Simulation summary

GGA-PBEsol predicts that trigonal In<sub>4</sub>Al<sub>2</sub>PSb<sub>5</sub> in P3m1 has a lowest optical phonon at the zone centre (negative if imaginary) of 23.44 cm⁻¹.

r²SCAN predicts that rhombohedral Sc<sub>4</sub>S in R-3m has a lowest optical phonon at the zone centre (negative if imaginary) of 82.82 cm⁻¹.

r²SCAN predicts that MgCd2WO6 in R3 (+1.5% shear strain between [0001] and [11-20]) has a lowest optical phonon at the zone centre (negative if imaginary) of 42.05 cm⁻¹, a mean electronic relative permittivity of 4.904 and a long-wavelength refractive index (mean over directions) of 2.215.

PET-OMat-S (machine-learned potential) gives Cu2SnSiO6 in Pmm2 (+1.5% shear strain between [100] and [010]) (remark: not the ground state) a lowest optical phonon at the zone centre (negative if imaginary) of 26.06 cm⁻¹.

r²SCAN gives orthorhombic RbAgH<sub>2</sub>Cl<sub>4</sub> in I222 a lowest optical phonon at the zone centre (negative if imaginary) of -29.49 cm⁻¹, a mean electronic relative permittivity of 2.728 and a long-wavelength refractive index (mean over directions) of 1.651.

r²SCAN predicts that triclinic ordered Mg<sub>0.5</sub>Cd<sub>0.5</sub>GeP<sub>1.5</sub>As<sub>0.5</sub> in P1 (+4.5% uniaxial strain along [010], other dimensions held) has a lowest optical phonon at the zone centre (negative if imaginary) of 75.99 cm⁻¹.

HSE predicts that rhombohedral CdAlSbSe in R3m (-3% biaxial strain in the (0001) plane) has a lowest optical phonon at the zone centre (negative if imaginary) of 44.29 cm⁻¹.

r2SCAN+rVV10 gives trigonal ordered Hf<sub>0.75</sub>Zr<sub>0.25</sub>Se<sub>2</sub> in P-3m1 (at 1 GPa) a lowest optical phonon at the zone centre (negative if imaginary) of 17.60 cm⁻¹.